Crystal & System & Functional & Remark & Ga 2p3/2 core ionization energy (relative to the vacuum level of the surface with no adsorbate, calibrated using one experimental peak) [eV] \\
\hline
a-InGaZnO$_4$ functionalized with OH at 6.9 groups/nm² & surface Ga atom (bonded to 3 O, and to F of the adsorbate; 1.5 Å below the adsorbate-free surface's top heavy atom) beside reacted NF3 (split into FNO (with O from the slab, with no bond to the surface), F (on Ga and Zn) and F (on Ga)), θ = 0.86 nm⁻² & r2SCAN ΔSCF on r2SCAN+rVV10 geometries & its lab check passed, but had no case like this; one small patch, and a learned potential made the glass; the surface is metastable, as it has a lower form; its calibration, in a metal, may not carry over; other products may be lower & 1122.49 \\